Calculated properties

At the DFT-r2SCAN level, the neutral point defect O_i in AlO6Pb2Ta (Fm-3m, No. 225) (pure-element reservoirs, 30-atom supercell) shows a formation energy of 2.05 eV. At the DFT-HSE06 level, a neutral Pd vacancy in Y3PdZn2 (P4/mmm) (24-atom cell, from the pure elements) (remark: doubtful: it includes the strain energy of another functional's geometry) shows a formation energy of 2.67 eV. According to DFT-HSE06, the neutral point defect Mg_Ni in MgNi4Sc (F-43m, No. 216) (pure-element reservoirs, 24-atom supercell) (remark: doubtful: it includes the strain energy of another functional's geometry) has a formation energy of 0.80 eV. At the r2SCAN+SOC level, the (11-20) face of HfPd4Sc3 (R-3m, No. 166) (thickness t = 11.6 Å) (remark: doubtful: it includes the strain energy of another functional's geometry) shows a surface energy of 1.35 J/m2. According to DFT-PBEsol, CoNi2Pt (I4/mmm, No. 139) has a volume of 11.7 Å³/atom. According to DFT-r2SCAN, the (11-20) face of CHf2Zn (R-3m, No. 166) (thickness t = 6.5 Å) has a density of states within about 0.2 eV of the Fermi level of 0.665 states/eV per atom. According to HISS, a (11-20) film of IrCo2Ni (about 8 Å thick, with Rh for the outermost Co) has a net magnetic moment of 1.33 μB/atom. At the DFT (LDA) level, CsCuSe3U (Cmcm, No. 63) shows a density of states within about 0.4 eV of the Fermi level of 1.099 states/eV per atom, a spin polarisation near the Fermi level of 97.72 % and a largest spin moment on one atom of 1.860 μB. At the DFT-r2SCAN level, KBaSb (P63/mmc) shows a mean electron effective mass of 0.32 m_e. At the DFT (LDA) level, the (11-20) surface of RbAlSbH (R3m) (4.4 Å film) shows an ionization energy of 3.89 eV. At the DFT-HSE06 level, Sn substituting for Be in zinc-blende BeSe (F-43m) (1 in 16) shows a substitution energy of 3.89 eV. According to MS-B86bl, the (11-20) face of CY2 (P-3m1, No. 164) (thickness t = 8.9 Å) (remark: doubtful: it includes the strain energy of another functional's geometry) has a surface energy of 1.21 J/m2. At the BEEF-vdW level, N2WZr (P-6, No. 174) shows a calculated band gap of 0.00 eV. According to DFT-PBEsol, Pb3S2Se (P21/m, No. 11) has a shear modulus (Hill average) of 31.83 GPa, a Young's modulus (Hill average) of 80.64 GPa, a Poisson's ratio (Hill average) of 0.267, a longitudinal speed of sound in a polycrystal of 3.546 km/s and a transverse speed of sound in a polycrystal of 2.000 km/s. According to DFT (LDA), the (110) face of FeGaMn2 (F-43m, No. 216) (thickness t = 4.0 Å) has a work function of 4.47 eV. At the DFT-HSE06 level, Hf2Ru (P4/mmm, No. 123) (remark: doubtful: it includes the strain energy of another functional's geometry) shows a formation energy of -0.61 eV/atom.